| crystal | space group | theory | result |
|---|---|---|---|
| Mg4BeS4Te | R3m, rhombohedral | DFT (r2SCAN) | D_calc 2.619 g/cm³; ⟨dNN⟩ 2.384 Å; a-axis length 4.002 Å; c-axis length 49.66 Å; avg. NN distance at the Mg site (4 neighbors) 2.510 Å |
| BiPbAg | C2/m, monoclinic | DFT (r2SCAN) | D_calc 10.10 g/cm³; ⟨dNN⟩ 3.005 Å; a-axis length 8.576 Å; unit-cell parameter b 4.944 Å; c-axis length 8.604 Å; β (conventional cell) 109.1 deg |